Calculated properties

According to DFT-PBE, Co3NiSi8 in C2/m (+2% uniaxial strain along [100]) has an a-axis length of 12.86 Å, a lattice parameter b of 3.786 Å, a c of 6.525 Å, a crystal density of 4.894 g cm⁻³, a mean nearest-neighbour (NN) spacing of 2.319 Å and a minimum first-shell coordination distance d_min of Si of 2.313 Å.